r2SCAN meta-GGA predicts that FeCo3Ni2 (space group Cmmm) has a density of states within about 0.2 eV of the Fermi energy of 0.864 states/eV per atom, a DOS spin polarization near EF of -69.19 %, an arithmetic mean of the Voigt and Reuss shear moduli of 86.74 GPa, a VRH Young's modulus of 228.3 GPa, a largest single-site spin moment (m_max) of 3.008 Bohr magnetons and a Poisson's ratio from the Hill-averaged bulk and shear moduli of 0.316.